First-principles data

We ran r²SCAN on an O atom (bonded to 3 Ga; 3.48 Å from the defect) at interstitial H (charge -1; as H on metal; nearest metals Ga at 1.5 Å, Ga at 2.9 Å, Ga at 2.9 Å, Ga at 3.0 Å and Ga at 3.3 Å) in a-Ga2O3 (remark: such values missed their lab check; a learned potential made the glass; usually not the lowest form at this charge) and found that its quadrupole coupling C_Q of ¹⁷O is 4.28 MHz and its field-gradient asymmetry η is 0.47.
When an O atom (bonded to 4 Zn; 2.84 Å from the defect) at an O vacancy holding two H (charge +2; as one H on metal and a hydroxyl; the missing O was bonded to 1 In and 3 Zn; nearest metals Zn at 1.9 Å, Zn at 2.2 Å, In at 2.3 Å, Zn at 2.8 Å and Zn at 3.1 Å) in amorphous In-Zn-O with In:Zn = 1:5 is calculated with HSE06 on r2SCAN geometries (remark: such values missed their lab check; a learned potential made the glass), the quadrupole coupling C_Q of ¹⁷O is 1.93 MHz.
We ran LAK on r2SCAN geometries on an O atom (bonded to 1 In, 1 Ga and 1 Zn; 3.39 Å from the defect) at interstitial H (charge +1; as a hydroxyl; nearest metals Zn at 2.3 Å, In at 2.7 Å, In at 2.7 Å, In at 2.8 Å and Zn at 3.0 Å) in a-InGaZnO4 obtained at a quenching rate of 3 K ps⁻¹ (remark: such values missed their lab check; a learned potential made the glass; the sign means little, as η is near 1) and found that its quadrupole coupling C_Q of ¹⁷O is -2.58 MHz.
When an O atom (bonded to 1 Ga and 2 Zn; 3.03 Å from the defect) at interstitial H (charge +1; as a hydroxyl; nearest metals Zn at 2.4 Å, Zn at 2.6 Å, Zn at 2.9 Å, In at 2.9 Å and In at 3.4 Å) in amorphous phase of In-Ga-Zn-O with 1:1:2 cation stoichiometry is calculated with LAK on r2SCAN geometries (remark: such values missed their lab check; a learned potential made the glass), the quadrupole coupling C_Q of ¹⁷O is 4.53 MHz.
We ran HSE06 on r2SCAN geometries on an O atom (bonded to 1 In and 3 Zn; 2.85 Å from the defect) at an O vacancy (charge +2; the missing O was bonded to 1 In, 1 Ga and 1 Zn; nearest metals In at 2.4 Å, Zn at 2.4 Å, Ga at 3.2 Å, Ga at 3.3 Å and In at 3.4 Å) in amorphous In-Ga-Zn oxide (In:Ga:Zn = 1:3:2) (remark: such values missed their lab check; a learned potential made the glass; includes a lasting rearrangement of the glass; the sign means little, as η is near 1) and found that its quadrupole coupling C_Q of ¹⁷O is -1.81 MHz.
We ran LAK on r2SCAN geometries on an O atom (neighbours Zn at 1.89 Å (which has 5 O), Ga at 2.01 Å (5 O), In at 2.13 Å (5 O), Ga at 2.13 Å (5 O); 3.83 Å from the defect) at an O vacancy holding two H (charge 0; as two H on metals; the missing O was bonded to 2 In and 1 Ga; nearest metals In at 1.8 Å, Ga at 2.1 Å, In at 2.4 Å, Ga at 3.1 Å and Zn at 3.4 Å) in amorphous phase of In-Ga-Zn-O with 3:1:2 cation stoichiometry (remark: such values missed their lab check; a learned potential made the glass; includes a lasting rearrangement of the glass) and found that its quadrupole coupling C_Q of ¹⁷O is 2.44 MHz and its field-gradient asymmetry η is 0.46.
We ran HSE06 on r2SCAN geometries on an O atom (bonded to 2 In and 2 Zn; 2.91 Å from the defect) at an O vacancy (charge 0; the missing O was bonded to 1 In, 1 Ga and 1 Zn; nearest metals Ga at 1.6 Å, Zn at 1.7 Å, In at 2.3 Å, In at 3.0 Å and Zn at 3.1 Å) in amorphous phase of In-Ga-Zn-O with 4:2:3 cation stoichiometry (remark: such values missed their lab check; a learned potential made the glass) and found that its quadrupole coupling C_Q of ¹⁷O is 3.29 MHz.
When an O atom (bonded to 3 In and 1 Ga; 3.99 Å from the defect) at interstitial H (charge -1; as a hydroxyl; nearest metals Zn at 2.5 Å, Zn at 2.6 Å, Ga at 2.7 Å, In at 2.8 Å and Ga at 3.0 Å) in amorphous phase of In-Ga-Zn-O with 2:1:1 cation stoichiometry is calculated with r²SCAN (remark: such values missed their lab check; a learned potential made the glass; the structure isn't a minimum in HSE06; metals trap two of the electrons, and in HSE06 such forms are almost never as stable as charge +1; includes a lasting rearrangement of the glass), the quadrupole coupling C_Q of ¹⁷O is 4.49 MHz and the field-gradient asymmetry η is 0.16.
We ran HSE06 on r2SCAN geometries on an O atom (bonded to 3 In; 3.54 Å from the defect) at an O vacancy holding one H (charge +1; as H on metal; the missing O was bonded to 4 In; nearest metals In at 1.9 Å, In at 2.3 Å, In at 2.3 Å, In at 2.4 Å and In at 3.8 Å) in amorphous phase of In-Ga-Zn-O with 5:1:6 cation stoichiometry (remark: such values missed their lab check; a learned potential made the glass) and found that its quadrupole coupling C_Q of ¹⁷O is 3.34 MHz.
When an O atom (bonded to 2 In and 1 Ga; 3.78 Å from the defect) at interstitial H (charge -1; as a hydroxyl; nearest metals Ga at 2.4 Å, In at 2.5 Å, Ga at 2.8 Å, Ga at 2.9 Å and In at 3.0 Å) in amorphous In-Ga-Zn oxide (In:Ga:Zn = 1:2:1) is calculated with r²SCAN (remark: such values missed their lab check; a learned potential made the glass; it may ionize in a larger cell; metals trap two of the electrons, and in HSE06 such forms are almost never as stable as charge +1; includes a lasting rearrangement of the glass), the quadrupole coupling C_Q of ¹⁷O is 5.13 MHz and the field-gradient asymmetry η is 0.53.
We ran r²SCAN on an O atom (bonded to 2 In and 1 Zn; 2.89 Å from the defect) at interstitial H (charge -1; as a hydroxyl; nearest metals Zn at 2.4 Å, Zn at 2.5 Å, In at 2.5 Å, In at 2.6 Å and In at 2.7 Å) in amorphous In-Zn-O with In:Zn = 1:1 (remark: such values missed their lab check; a learned potential made the glass; it may ionize in a larger cell; metals trap two of the electrons, and in HSE06 such forms are almost never as stable as charge +1; includes a lasting rearrangement of the glass) and found that its quadrupole coupling C_Q of ¹⁷O is 4.04 MHz and its field-gradient asymmetry η is 0.62.